Computed values

NaAlGe$_{2}$O$_{6}$ in R3 was studied in r2SCAN, where its formation energy equals -2.16 eV atom⁻¹.
Within r2SCAN, YFeGe$_{2}$ in Cmcm is found to have a formation energy of -0.48 eV atom⁻¹.
Ta3Ni3B2P in P-62m was studied in PBE, where its formation energy equals -0.63 eV atom⁻¹.
KCu3Cd(CN)6 in C2 was studied in r2SCAN, where its formation energy equals 0.19 eV atom⁻¹.
NaCoF3 in R-3c was studied in r²SCAN+U, where its formation energy equals -2.61 eV atom⁻¹.
Ba3Fe3O6(BO3)2 in R-3m was studied in r²SCAN+U, where its formation energy equals -2.20 eV atom⁻¹.
Within PBE+U, Fe$_{2}$Mo$_{3}$O$_{12}$ in Pm is found to have a formation energy of -1.87 eV atom⁻¹. As measured, Fe2Mo3O12 (P21/c) has a formation enthalpy of -2937 kJ/mol.
PdPtI4 in P-1 was studied in r²SCAN+rVV10, where its formation energy equals -0.17 eV atom⁻¹.
Within r2SCAN, RbBaGaBi$_{2}$ in Cmc2$_{1}$ is found to have a formation energy of -0.65 eV atom⁻¹.
Within r2SCAN, MgIn2SiP4 in Pc is found to have a formation energy of -0.44 eV atom⁻¹.
Gd$_{2}$Fe$_{2}$Ru$_{3}$Ga$_{9}$ in I4/mmm was studied in r2SCAN, where its formation energy equals -0.42 eV atom⁻¹.
W$_{6}$Ni$_{16}$Be$_{7}$ in Fm$\bar{3}$m was studied in r2SCAN, where its formation energy equals -0.15 eV atom⁻¹.
Within HSEsol, Cs2CuSbBr6 in Amm2 is found to have a formation energy of -1.15 eV atom⁻¹.
Ho3Mg3RhAu2 in P-62m was studied in r2SCAN, where its formation energy equals -0.71 eV atom⁻¹.
CrI2 in C2/m was studied in r²SCAN+rVV10, where its formation energy equals -0.57 eV atom⁻¹. As measured, CrI2 (C2/m) has a formation enthalpy of -158.2 kJ/mol (monoclinic, 298 K).
Gd2CoAl3 in P63/mmc was studied in r2SCAN, where its formation energy equals -0.45 eV atom⁻¹.